Calculated properties

## Cu self-adatom at a close-packed step on Cu(100), W impurities filling alternate edge positions
transition-state theory on PBEsol results
remark: the same calculation in r2SCAN+rVV10 missed its lab check on barriers; the added element's arrangement is assumed; the prefactor is assumed, and may be tenfold off
step-down rate per path via exchange with a step-edge atom at 25 °C: 1.1e+08 s⁻¹
step-down rate per path via exchange with a step-edge atom at 100 °C: 9e+08 s⁻¹
step-down rate per path via exchange with a step-edge atom at 250 °C: 9.8e+09 s⁻¹
step-down rate per path via exchange with a step-edge atom at 400 °C: 3.7e+10 s⁻¹